1. Al4HfNi5 (P4/mmm, tetragonal): DFT-PBEsol density of states within about 0.2 eV of the Fermi level 0.598 states/eV per atom
2. tetragonal BaO4W: DD-r2SCANH calculated band gap 8.0 eV
3. Ag4Al3InSc4 (Imm2, orthorhombic): r2SCAN+SOC calculated band gap 0.0 eV
4. MnTiV2 (Immm, orthorhombic): r2SCAN+rVV10 density of states within about 0.4 eV of the Fermi level 0.969 states/eV per atom
5. CdHg4STe4 (Imm2, orthorhombic): DFT-PBEsol shear modulus (Hill average) 13.84 GPa, Young's modulus (Hill average) 37.63 GPa, Poisson's ratio (Hill average) 0.360, longitudinal speed of sound in a polycrystal 2.908 km/s, transverse speed of sound in a polycrystal 1.361 km/s, elastic Debye temperature 143.1 K
6. AlClS (P3m1, trigonal), +1% [1-100] uniaxial strain: rVV10 (remark: without LO-TO splitting) highest zone-center phonon frequency 552 cm⁻¹
7. AgHg2InSe4 (I-42m, tetragonal), -3% equibiaxial strain in (001), other strain components zero: PET-MAD-S 1.6 (machine-learned potential) energy relative to the unstrained cell 17.49 meV/atom, mean in-plane stress, positive in tension -3.478 GPa
8. Ge5La4Pt2Si (Fmm2, orthorhombic): DFT-r2SCAN mean distance from Si to its 3 nearest neighbours 2.430 Å